DFT results

At the PBE level, La₂Y₂N₃F₃ (Pm) (uniaxial strain ε = -0.8% along [001]) shows a volume per atom of 17.3 A^3/atom. According to MACE-MPA-0 (machine-learned potential), KLiO₈I₂ (R-3m) has a volume per atom of 17.7 A^3/atom.